DFT results

YHf2Ru3 [P4/mmm] by DFT (r2SCAN) → Y 4d orbital occupancy per atom 2.1, occupied Y 4d band centre relative to E_F -2.04 eV, Hf 5d orbital occupancy per atom 2.8, occupied Hf 5d band centre relative to E_F -2.58 eV, Ru 4d orbital occupancy per atom 7.4, occupied Ru 4d band centre relative to E_F -2.15 eV
Ca2Al2SnSi6O18(OH)2·2H2O [P21/c] by r2SCAN+SOC → valence-band spin splitting Δ_v 0.00 meV, coefficient α of the SOC-induced valence-band spin splitting 0.00 eV Å, conduction-band spin splitting 0.00 meV, k-linear conduction-band spin-splitting coefficient 0.00 eV Å
RhPt2Ga2 [P-3m1] by DFT (r2SCAN) → Rh 4d orbital occupancy per atom 8.4, occupied Rh 4d band centre relative to E_F -2.31 eV, Pt 5d orbital occupancy per atom 9.0, occupied Pt 5d band centre relative to E_F -3.52 eV, Ga 4s orbital occupancy per atom 1.1, occupied Ga 4s band centre relative to E_F -7.71 eV
C16H9F4IN4O [P-1] by r2SCAN+rVV10 → heat of formation -0.19 eV/atom
BiInSnBr6 [P-31c] by r2SCAN+rVV10 → density-of-states mass of conduction electrons 2.4 mₑ, effective density of states in the conduction band at 300 K 9.4e+19 cm⁻³, ΔE to next CB 0.00 eV, hole effective mass m_p* 0.50 mₑ, valence band DOS mass 0.49 mₑ, effective density of states in the valence band at 300 K 8.5e+18 cm⁻³
Bi2ZnO4 [C2/m] by hybrid DFT (HSE06) → calculated smallest direct gap 3.01 eV, calculated E_g (with SOC) 2.71 eV, calculated minimum vertical band gap in the presence of SOC 2.80 eV
Ta4Co2N [Fd-3m] by DFT (r2SCAN) → K_0 261 GPa
Y5NiIr4 [P4/mmm] by DFT (r2SCAN) → real dielectric function ε_1(633 nm) -7.2, imaginary part of the relative permittivity at 633 nm 10
C14H12Br2O6Zn [C2/c] by r2SCAN+rVV10 → abs(C_Q) for Br 547 MHz, position of the highest-frequency peak in the bromine NQR spectrum 274 MHz
Cs3Cd2Br2Cl5 [I4/mmm] by r2SCAN+rVV10 → hole effective mass in the ab plane 1.9 mₑ, c-axis hole effective mass 16 mₑ
Y2NiAuAl6 [P4mm] by DFT (r2SCAN) → imaginary part of the interband dielectric function at 3 eV 16, imaginary part of the interband dielectric function at 5 eV 7.5
Y6As2PS3 [C2/m] by DFT (r2SCAN) → CIE 1976 lightness 46, a* -9, b* -18, C* value in CIELAB color space 20
V2O4(OH) [C2/m] by r2SCAN+U → net magnetic moment μ 0.12 μ_B/atom
Ra3Hf2Se7 [I4/mmm] by r2SCAN+rVV10 → V_zz(Hf) -2.96 ×10²¹ V/m², quadrupole asymmetry parameter for hafnium 0.00, abs(C_Q) for Hf 241 MHz, position of the highest-frequency peak in the hafnium NQR spectrum 51.7 MHz
Rb2MnHCl6 [I4/mmm] by hybrid DFT (HSE06) → calculated smallest direct gap 2.54 eV
La2Pd2Cu15 [R-3m] by DFT (r2SCAN) → spectral width of the hyperbolic regime 0.00 eV, mean ε2 over 800–2500 nm (interband only, no Drude term) 55